Simulation summary

formula; symmetry; theory; shear modulus (Hill average) [GPa]; Young's modulus (Hill average) [GPa]; Poisson's ratio (Hill average); longitudinal speed of sound in a polycrystal [km/s]; transverse speed of sound in a polycrystal [km/s]; elastic Debye temperature [K]
Pt2IrNiSi4; Pm; MACE-MPA-0 (machine-learned potential); 78.67; 206.4; 0.312; 5.137; 2.687; 368.2